Calculated properties

- NiAs-type molybdenum mononitride (space group P6_3/mmc): DFT-PBEsol DOS within ~0.2 eV of E_F 0.459 states/eV per atom, average Fermi velocity 7.036 10⁵ m/s
- HfSiGe2O8 (space group P-1): DFT-PBE enthalpy of formation -2.26 eV per atom
- ordered InSb0.5As0.5 (space group P-4m2), 4 GPa: RPBE volume 31.6 Å^3/atom
- Ta3PtSi4 (space group Pm), (001) plane strained biaxially by +2%: MACE-MPA-0 (machine-learned potential) (remark: doubtful: it relaxed to a cell whose proportions differ from the given one's by over 8%) energy relative to the unstrained structure 4.882 meV/atom, average in-plane stress (tensile positive) 2.441 GPa